Computed values

rhombohedral ordered LiTa<sub>0.5</sub>Nb<sub>0.5</sub>S<sub>3</sub> (space group R3) by DFT (PBE) => calculated smallest direct gap 0.944 eV
hexagonal HgO, (0001) in-plane biaxial strain of +0.75% by r2SCAN+rVV10 => calculated smallest direct gap 1.575 eV